* Bi3Zn3Zr10 (space group #189): r²SCAN mean Bader charge (Zr) 0.94 e, mean Bader charge (Zn) -1.48 e, mean Bader charge (Bi) -1.67 e
* La2CuAl7 (space group P4mm): r²SCAN mean Bader charge (La) 1.34 e, mean Bader charge (Cu) -2.09 e, mean Bader charge (Al) -0.08 e
* CoFe3 (space group #123): r²SCAN mean Bader charge (Fe) 0.09 e, mean Bader charge (Co) -0.26 e
* monoclinic AlNbO4: r²SCAN mean Bader charge (Al) 2.60 e, mean Bader charge (Nb) 2.84 e, mean Bader charge (O) -1.36 e
* AlCoLa3 (space group #12): r²SCAN mean Bader charge (La) 0.86 e, mean Bader charge (Co) -1.30 e, mean Bader charge (Al) -1.29 e
* AsAu14Sn (space group #38): r²SCAN mean Bader charge (Au) -0.06 e, mean Bader charge (Sn) 0.84 e, mean Bader charge (As) 0.06 e
* CoRh2Ir (space group Cm): r²SCAN mean Bader charge (Co) 0.47 e, mean Bader charge (Rh) -0.09 e, mean Bader charge (Ir) -0.29 e
* K2Se5 (space group #19): r2SCAN+rVV10 mean Bader charge (K) 0.82 e, mean Bader charge (Se) -0.33 e
* Cs2LiAgCl4 (space group P4mm): r2SCAN+rVV10 mean Bader charge (Cs) 0.86 e, mean Bader charge (Li) 0.91 e, mean Bader charge (Ag) 0.55 e, mean Bader charge (Cl) -0.79 e
* Au2CaGa2 (space group #139): r²SCAN mean Bader charge (Ca) 1.47 e, mean Bader charge (Au) -0.92 e, mean Bader charge (Ga) 0.19 e
* zircon-type AsO4Tb: r²SCAN mean Bader charge (Tb) 2.31 e, mean Bader charge (As) 2.85 e, mean Bader charge (O) -1.29 e
* Cr2V2W (space group #63): r²SCAN mean Bader charge (V) 0.54 e, mean Bader charge (W) -0.75 e, mean Bader charge (Cr) -0.16 e
* CaO6P2 (space group #15): r²SCAN mean Bader charge (Ca) 1.68 e, mean Bader charge (P) 3.88 e, mean Bader charge (O) -1.57 e
* AuI2Rb (space group #166): r2SCAN+rVV10 mean Bader charge (Rb) 0.84 e, mean Bader charge (Au) -0.01 e, mean Bader charge (I) -0.41 e
* O13Rb2Zr6 (space group #12): r²SCAN mean Bader charge (Rb) 0.87 e, mean Bader charge (Zr) 2.64 e, mean Bader charge (O) -1.35 e
* BaIn2Pd2Sr (space group #164): r²SCAN mean Bader charge (Ba) 1.25 e, mean Bader charge (Sr) 1.36 e, mean Bader charge (Pd) -1.16 e, mean Bader charge (In) -0.15 e
* Ga3Ir2Sc (space group #63): r²SCAN mean Bader charge (Sc) 1.62 e, mean Bader charge (Ir) -1.31 e, mean Bader charge (Ga) 0.33 e
* AuGa4Sr (space group #63): r²SCAN mean Bader charge (Sr) 1.34 e, mean Bader charge (Au) -1.22 e, mean Bader charge (Ga) -0.03 e
* UBr2Cl2 (space group C2/m): r2SCAN+rVV10 mean Bader charge (U) 2.31 e, mean Bader charge (Br) -0.52 e, mean Bader charge (Cl) -0.63 e
* HfIrZr2 (space group #121): r²SCAN mean Bader charge (Hf) 0.83 e, mean Bader charge (Zr) 0.97 e, mean Bader charge (Ir) -2.77 e
* CSScZr (space group #164): r²SCAN mean Bader charge (Sc) 1.74 e, mean Bader charge (Zr) 1.86 e, mean Bader charge (C) -2.21 e, mean Bader charge (S) -1.40 e
* BaRh2Si9 (space group #15): r²SCAN mean Bader charge (Ba) 1.32 e, mean Bader charge (Rh) -1.07 e, mean Bader charge (Si) 0.09 e
* CoRh2Se4 (space group C2/m): r²SCAN mean Bader charge (Co) 0.80 e, mean Bader charge (Rh) 0.30 e, mean Bader charge (Se) -0.35 e
* soddyite (U2SiO8·2H2O): r²SCAN mean Bader charge (U) 3.10 e, mean Bader charge (H) 0.65 e, mean Bader charge (Si) 3.31 e, mean Bader charge (O) -1.21 e
* Ti2TeS2 (space group P21/m): r²SCAN mean Bader charge (Ti) 1.57 e, mean Bader charge (Te) -0.70 e, mean Bader charge (S) -1.22 e
* 6H-perovskite Ba3ErO9Ru2: r²SCAN mean Bader charge (Ba) 1.61 e, mean Bader charge (Er) 2.15 e, mean Bader charge (Ru) 1.94 e, mean Bader charge (O) -1.21 e
* AgPd5Ti4 (space group #123): r²SCAN mean Bader charge (Ti) 1.30 e, mean Bader charge (Pd) -1.05 e, mean Bader charge (Ag) 0.05 e
* CaAg2P2 (space group I4/mmm): r²SCAN mean Bader charge (Ca) 1.47 e, mean Bader charge (Ag) 0.05 e, mean Bader charge (P) -0.78 e
* IrO6SrY (space group #163): r²SCAN mean Bader charge (Sr) 1.69 e, mean Bader charge (Y) 2.25 e, mean Bader charge (Ir) 2.44 e, mean Bader charge (O) -1.06 e
* C16H14CuN8 (space group P21/c): r2SCAN+rVV10 mean Bader charge (Cu) 1.11 e, mean Bader charge (C) 0.38 e, mean Bader charge (N) -1.04 e, mean Bader charge (H) 0.08 e
* K6S4Zn (space group #186): r2SCAN+rVV10 mean Bader charge (K) 0.78 e, mean Bader charge (Zn) 0.87 e, mean Bader charge (S) -1.39 e
* MoZn5 (space group #65): r²SCAN mean Bader charge (Mo) 0.21 e, mean Bader charge (Zn) -0.04 e